Simulation summary

hybrid DFT (HSE06) predicts that triclinic magnesium pyroborate has a formation enthalpy of -2.73 eV per atom.